With r²SCAN+rVV10//rev-vdW-DF2, we obtain for adsorbed CH₃CH₂CH₂CH₃ on Ir(100) (remark: the same calculation in rev-vdW-DF2 missed its lab check) an adsorption energy (negative if bound) of -0.72 eV and a formation energy (against CH4(g) and H2(g)) of 1.49 eV.
Calculations on B+Gd co-substituted AlN in the zinc blende structure (cation site fractions: B 16.7%, Gd 16.7%) (fully relaxed, single Al₃₂B₈Gd₈N₄₈ SQS) with r²SCAN+rVV10 yield an effective coordination number of N of 2.6 and a mean bond length of N of 1.757 Å.
Calculations on a defect pair of calcium at the gallium position and beryllium at the gallium position (Ca(Ga)–Be(Ga)) in beta-Ga₂O₃ (space group C2/m, No. 12) (net charge -1, Ga site (CN = 4) + Ga site (CN = 6), symmetry C1) with PBEsol at r²SCAN's lattice yield a mean distance from Be to 4 O neighbours (for the defect's Be) of 1.664 Å.
Calculations on an O atom (bonded to 3 In and 1 Ga; to 2 In and 1 Ga without the defect; 2.87 Å from the defect) at an O vacancy holding one H (charge -1; as H on metal; the missing O was bonded to 2 In and 1 Ga; nearest metals In at 1.6 Å, Ga at 1.8 Å, In at 2.2 Å, In at 3.5 Å and In at 3.5 Å) in amorphous InGaO_x (In/Ga = 2/1) with LAK on r²SCAN geometries (remark: such values missed their lab check; a learned potential made the glass; it may ionize in a larger cell; metals trap two of the electrons, and in HSE06 such forms are almost never as stable as charge +1) yield a quadrupole coupling C_Q of ¹⁷O of -4.06 MHz.
Calculations on the reaction O-Zr(NMe2)3* + H2O → O-Zr(NMe2)2(OH)* + HNMe2 (co-reactant's ligand exchange; following O-H* + Zr(NMe2)4 → O-Zr(NMe2)3* + HNMe2; the grafted Zr is bonded to one O and two OH of the surface) on hydroxylated α-Al2O3(0001), with 15.3 bridging OH per nm² (1.37 nm² cell) with r²SCAN+rVV10 (remark: this method missed its lab check on barriers; a lower path may exist) yield an activation barrier (from an intermediate) of 0.46 eV, a transition-state energy (relative to the separated reactants) of -0.43 eV, a reverse barrier (from an intermediate) of 0.61 eV and an overall barrier (largest rise from any state to a later one, desorption included) of 0.54 eV.
With PBEsol on HSE06 geometries, we obtain for a defect pair of fluorine at the oxygen position and calcium at the zirconium position (F(O)–Ca(Zr)) in monoclinic ZrO₂ (space group P2₁/c, No. 14) (charge 0, spin 1/2, on the O site with 3 Zr at a mean 2.09 Å, about C1 symmetry, nucleus: Zr with 7 O at 2.05 to 2.30 Å, 4.03 Å from the atom with the most spin) (remark: this charge is never the stable one; the isotropic part is numerically unsure by about 3 MHz; the isotropic part lacks core polarization) an isotropic ⁹¹Zr hyperfine coupling a of -5.39 MHz.
With DFT (r2SCAN), we obtain for a vacant Si site near the boundary between Si₄O₅N₂ and a Si(001) substrate (Si side of interface 1, 2.1 Å in, site bound to 4 Si) (remark: one site in one model; shallow levels aren't counted; a nearby site is lower; a lower state of another sort isn't counted; a broken-symmetry spin state) a stable charge with the Fermi level at the VBM of Si of 0.00 e and a stable charge with the Fermi level at the CBM of Si of -1 e.
Calculations on the reaction N2H4* → NH2NH* + H* on Ru(0001) precovered with 2.9 tmm per nm² (1.02 nm² cell, tmm: trimethylenemethane) with harmonic transition-state theory on rev-vdW-DF2 (remark: this method missed its lab check on clean surfaces' barriers) yield a log10 of the forward rate constant in s⁻¹ (200 °C) of 8.7, a log10 of the forward rate constant in s⁻¹ (300 °C) of 9.6, a log10 of the forward rate constant in s⁻¹ (400 °C) of 10.3 and a log10 of the backward rate constant in s⁻¹ (300 °C, per site at unit coverages) of 2.6.
With r²SCAN with a full core hole, we obtain for an O atom (neighbours Zn at 1.91 Å (which has 4 O), In at 2.07 Å (5 O), In at 2.15 Å (4 O); 3.46 Å from the defect) at an O vacancy (charge 0; the missing O was bonded to 3 In and 1 Zn; nearest metals In at 1.9 Å, In at 2.2 Å, Zn at 2.5 Å, In at 2.6 Å and Ga at 3.2 Å) in a-In–Ga–Zn–O with cation ratio In:Ga:Zn = 4:1:1 (1 eV line broadening, absolute energy scale set by the measured peak of ZnO) (remark: not checked against measurements; a learned potential made the glass) a peak cross-section of the O K-edge absorption (1st of 3 peaks) of 0.93 Mb, a peak cross-section of the O K-edge absorption (2nd of 3 peaks) of 0.84 Mb and a peak cross-section of the O K-edge absorption (3rd of 3 peaks) of 0.51 Mb.
With r²SCAN+rVV10, we obtain for the etch step (*O)3Si(OH) + HF(g) + H2O(g) → (*O)3SiF + H2O(g) + H2O(g) (HF replacing OH, with H2O as the proton's relay) on (101̄0) face of α-quartz SiO₂ carrying 7.6 vicinal silanol groups per nm² (1.31 nm² surface cell) a highest occupied level of the slab (before the step, relative to vacuum) of -8.50 eV, a lowest unoccupied level of the slab (before the step, relative to vacuum) of -2.06 eV, a highest occupied level of the slab (after the step, with any gaseous product gone, relative to vacuum) of -8.35 eV and a lowest unoccupied level of the slab (after the step, with any gaseous product gone, relative to vacuum) of -2.05 eV.
Calculations on the band of the rock of CH3 bonded to N (mixed with the rock of CH3 bonded to C; the lower in wavenumber of 2 such; 6 modes per cell) at the reacting site after the step N-H* + Hf(NEtMe)4 → N-Hf(NEtMe)3* + HNEtMe on Si(100)-(2×1):H,NH₂ (one of each per dimer, NH₂ at the same end of every dimer in a row) (cell area 1.2 nm²) with r²SCAN+rVV10 (remark: the product may have lower forms) yield a harmonic wavenumber of the band's lowest mode of 1091 cm-1 and a harmonic wavenumber of the band's highest mode of 1130 cm-1.
Calculations on interstitial silicon (Siᵢ) in AlGa₇As₈ (space group F4̄3m, No. 216) (ordered alloy, under the most favorable growth conditions for the defect, Δμ_Si = 0 eV relative to the elemental phase) with r²SCAN with HSE06 band edges (remark: a lower state may be missing; not checked against measurements) yield a formation energy with Fermi level at valence band top (charge +3) of 2.80 eV, a formation energy with Fermi level at valence band top (charge +2) of 2.60 eV, a formation energy with Fermi level at valence band top (charge +1) of 3.52 eV, a formation energy with Fermi level at valence band top (charge 0) of 4.26 eV and a formation energy with Fermi level in mid gap of 4.08 eV.
With PBE0-D3(BJ)/SMD//B3LYP-D4, we obtain for the reaction in which H₂O₂ oxidizes the Si-Si bond of the silicon model cluster SiH₂(SiH₃)-SiH₃ in water (1 further explicit water, etchant at 1 mol/L, an alternative to the lowest path found, one-step oxidation) (remark: this method missed its lab check) a Gibbs energy barrier at 25 °C (largest rise from the reactants or any minimum reached first) of 136.5 kJ/mol.
Calculations on the decomposition of Al(C₂H₅)₃* to Al(C₂H₅)₂* + C₂H₅* on Cl-covered Al/Ir-terminated IrAl(110) at 6.8 Cl/nm² (surface cell area 1.02 nm²) with RPBE//rev-vdW-DF2 (remark: any barrier to entering the layer is left out; the saddle is mainly another motion than the bond's breaking) yield an energy of the transition state relative to the gas-phase reactant of 0.56 eV.
Calculations on O at a vacancy of Cu near Cu on Al's site in Cu2Al3 (space group P-3m1) (replacing one 1a Al atom) with RPBE (remark: not checked against measurements) yield a formation energy relative to that of interstitial O next to a vacancy of Al, vacancy on the 1a Al site of -0.89 eV.
With DD-r²SCAN + one-dimensional multiphonon theory with HSE06 coupling, we obtain for N on O's site in anatase TiO2 (space group I41/amd) (net spin 1 μB at charge 0 and 0 μB at charge -1) (remark: one charge is never the lowest (negative U); the host also self-traps holes; other routes probably dominate; such values missed their lab check badly, and real capture can be far faster) a direct multiphonon capture cross-section at 300 K (hole capture at charge -1) of 9.4e-16 cm².
Calculations on the reaction of the HF₂⁻ anion with WO₂(OH)–OWO₂OH (model compound for WO₃) that cleaves the W–O linkage in water (microsolvated with 1 extra explicit H₂O, c(etchant) = 1 mol L⁻¹, new group adds to the metal first) with PBE0-D3(BJ)/SMD//B3LYP-D4 (remark: this method missed its lab check; the metal has fewer neighbors than in many solids, so may react far more easily than its film; the metal may hold too few waters; with so few waters the barrier may be far off; ωB97M-V's barriers on metals are below measured ones; forms with a further bridge, which can be much lower, were left out) yield a Gibbs energy barrier at 25 °C (largest rise from the reactants or any minimum reached first) of 37.8 kJ/mol and a log10 of the Eyring rate per bond in s⁻¹ (25 °C, 1 mol/L of etchant) of 6.2.
With ωB97M-V//ωB97X-D3(BJ), we obtain for the gas-phase dissociation AsMe2(NHtBu)⁺ → AsMe2⁺ + NHtBu (remark: not checked against measurements) a dissociation energy at 0 K of 3.04 eV.
Calculations on CF₂C(O)CHC(CF)O* → CC(O)CHC(CF₂)O* + F*, Al/Cu-terminated η2-CuAl(001), axes b < c < a with RPBE//rev-vdW-DF2 yield an activation barrier from the adsorbed reactant of 0.37 eV.
Calculations on a C atom (in C8H25HfN4; bonded to 3 H and N; one of 8 alike) of reacted Hf(NMe2)4 (turned into C8H25HfN4 (with H from the slab, on N and O)) on aminated monoclinic HfO2(001), with 3.8 bridging NH2 and 3.8 bridging OH per nm² (coverage 0.95 per nm²) with HSE06 ΔSCF on r²SCAN+rVV10 geometries (remark: its lab check passed, but had no case like this; the surface is metastable, as it has a lower form; other products may be lower) yield a core-level C 1s binding energy (from the vacuum level of the adsorbate-free surface, calibrated to one measured line) of 289.62 eV.
Calculations on the reaction H₃PO₄ + Al(OH)₂(OAlCl₂(H₂O))(H₂O) → P(O)(OH)₂(OAlCl₂(H₂O)) + Al(OH)₃(H₂O) in aqueous solution (1 M in pure H2O, no dissociation, no explicit solvent waters) with PBE0-D3(BJ)/SMD//B3LYP-D4 (remark: checked against only a few measurements) yield a Gibbs energy of reaction at 25 °C of 10.6 kJ/mol.
Calculations on randomly distributed Zn_W substitutional defects in W (space group Im3̄m, No. 229) (3.0 for every 100 atomic sites of the perfect crystal) with r²SCAN on PBEsol geometries yield a density of states at the Fermi level of 0.41 states/(eV atom).
Calculations on an O atom (neighbours Zn at 1.87 Å (which has 4 O), Ga at 1.90 Å (3 O), In at 2.04 Å (5 O); 3.27 Å from the defect) at an O vacancy (charge 0; the missing O was bonded to 2 Ga and 1 Zn; nearest metals Zn at 1.6 Å, Ga at 1.7 Å, Ga at 2.3 Å, Ga at 2.8 Å and Zn at 3.7 Å) in a-In–Ga–Zn–O with cation ratio In:Ga:Zn = 1:2:1 with LAK with a full core hole on r²SCAN geometries (remark: such values missed their lab check; a learned potential made the glass) yield a shift of the onset of the O K-edge absorption (relative to the same atom without the defect) of -0.16 eV and a shift of the centroid of the O K-edge absorption (relative to the same atom without the defect) of 0.22 eV.
Calculations on a Hf atom (bonded to 6 O at 1.97 to 2.29 Å; 3.3 Å from the defect's centre; 3.2 Å into the amorphous HfO2 from the interface) at an O vacancy with added F (charge +1; 0.5 Å into the amorphous HfO2 from the interface) in a stack of amorphous HfO₂ on single-layer WSe₂ with PBEsol ΔSCF on HSE06+D3(BJ) geometries (remark: atoms' shifts narrowly missed their lab check; one small model of the interface; includes a wider rearrangement of the stack; atoms move off their sites; the frozen core made Hf's shifts 21% too large in test molecules) yield a core-level Hf 4f binding-energy shift (relative to the same atom without the defect) of 0.06 eV, an initial-state part of the Hf 4f shift (relative to the same atom without the defect) of 0.03 eV and a final-state (screening) part of the Hf 4f shift (relative to the same atom without the defect) of 0.03 eV.